Computed values

Within optB88-vdW on rev-vdW-DF2 geometries, an ordered monolayer of the carboxylic acid C7H6O2 (R-COOH → RCOO* + ½ H2, R = phenyl) on adsorbate-free Nb(110) surface (5.21 molecules per nm², 2 per cell) (remark: this kind of calculation missed its lab check; such changes were mostly too negative; noisy by about 0.05 eV; a carboxylate has bent over, and binds through its carbon too) is found to have a WF shift vs. uncoated substrate of -0.99 eV.
An ordered monolayer of the thiol C11H24S (R-SH → RS* + ½ H2, R = undecyl) on bare Al(111) (4.15 molecules per nm², 2 per cell) was studied in rev-vdW-DF2 (remark: this kind of calculation missed its lab check; such changes were mostly too negative; a thicker slab binds a little more weakly), where its WF shift vs. uncoated substrate equals -0.82 eV.
An ordered monolayer of the phosphonic acid C11H23O3P (R-PO(OH)2 → RPO3H* + H*, R = undec-10-enyl, H* on a surface anion) on bare anatase TiO2(101) (5.17 molecules per nm², 2 per cell) was studied in optB88-vdW on rev-vdW-DF2 geometries (remark: this kind of calculation missed its lab check; such changes were mostly too negative; protons moved, so the layer isn't quite the equation's product), where its Φ_coated − Φ_uncoated (step in E_vac at zero band bending) equals -1.17 eV.
An ordered monolayer of the thiol C11H25NS (R-SH → RS* + H*, R = 11-aminoundecyl, H* on a surface anion) on unmodified GaN (10-10) surface (3.04 molecules per nm², 1 per cell) was studied in rev-vdW-DF2 (remark: this kind of calculation missed its lab check; such changes were mostly too negative), where its Φ_coated − Φ_uncoated (step in E_vac at zero band bending) equals -0.99 eV.
An ordered monolayer of the thiol C7H8S (R-SH → RS* + ½ H2, R = benzyl) on bare Cu(100) (4.51 molecules per nm², 2 per cell) was studied in optB88-vdW on rev-vdW-DF2 geometries (remark: this kind of calculation missed its lab check; without the metal adatoms that real thiolates bind; such changes were mostly too negative; noisy by about 0.05 eV), where its WF shift vs. uncoated substrate equals -1.33 eV.
Within BEEF-vdW on rev-vdW-DF2 geometries, an ordered monolayer of the phosphonic acid C11H25O4P (R-PO(OH)2 → RPO3H* + H*, R = 11-hydroxyundecyl, H* on a surface anion) on bare AlN(10-10) (3.24 molecules per nm², 1 per cell) (remark: this kind of calculation missed its lab check; such changes were mostly too negative; protons moved, so the layer isn't quite the equation's product) is found to have a Φ_coated − Φ_uncoated (step in E_vac at zero band bending) of 1.45 eV.
Within BEEF-vdW on rev-vdW-DF2 geometries, an ordered monolayer of the carboxylic acid C5H10O2 (R-COOH → RCOO* + H*, R = butyl, H* on a surface anion) on pristine (0001) surface of hexagonal La2O3 (3.74 molecules per nm², 2 per cell) (remark: this kind of calculation missed its lab check; such changes were mostly too negative; includes a rearrangement of the surface) is found to have a Φ_coated − Φ_uncoated (step in E_vac at zero band bending) of -0.83 eV.
An ordered monolayer of the carboxylic acid C19H38O2 (R-COOH → RCOO* + ½ H2, R = octadecyl) on unmodified TiN (100) surface (3.74 molecules per nm², 1 per cell) was studied in BEEF-vdW on rev-vdW-DF2 geometries (remark: this kind of calculation missed its lab check; such changes were mostly too negative), where its WF shift vs. uncoated substrate equals 0.27 eV.
An ordered monolayer of the alkyne C12H5F17 (R-C≡CH → RCC* + ½ H2, R = 1H,1H,2H,2H-perfluorodecyl) on bare Pt(111) (3.75 molecules per nm², 1 per cell) was studied in rev-vdW-DF2 (remark: this kind of calculation missed its lab check; such changes were mostly too negative), where its WF shift vs. uncoated substrate equals -0.50 eV.
An ordered monolayer of the phosphonic acid C18H39O3P (R-PO(OH)2 → RPO3* + H2, R = octadecyl) on bare Ta(110) (4.35 molecules per nm², 1 per cell) was studied in rev-vdW-DF2 (remark: this kind of calculation missed its lab check; such changes were mostly too negative), where its WF shift vs. uncoated substrate equals -2.15 eV.
Within rev-vdW-DF2, an ordered monolayer of the aminosilane C8H21NSi (O-H* + R-SiMe2(NMe2) → O-SiMe2R* + HNMe2, R = butyl) on hydroxylated wurtzite ZnO(0001), with 5.6 bridging OH per nm² (2.77 molecules per nm², 1 per cell) (remark: this kind of calculation missed its lab check; the polar slab has an unscreened field; such changes were mostly too negative) is found to have a Φ_coated − Φ_uncoated (step in E_vac at zero band bending) of 0.79 eV.
An ordered monolayer of the thiol C6H6S (R-SH → RS* + H*, R = phenyl, H* on a surface anion) on bare tetragonal SrTiO3(001), SrO-ended (3.3 molecules per nm², 1 per cell) was studied in r2SCAN+rVV10 on rev-vdW-DF2 geometries (remark: this kind of calculation missed its lab check; such changes were mostly too negative), where its Φ_coated − Φ_uncoated (step in E_vac at zero band bending) equals 3.11 eV.